Simulation summary

HfN (hafnium nitride) (Fm-3m, No. 225), one P atom captured by the N monovacancy, P next to 6 Hf
functional: r2SCAN meta-GGA
d_min(P-Hf): 2.39 Å
P offset from the closest perfect-lattice N position (a vacancy): 0.00 Å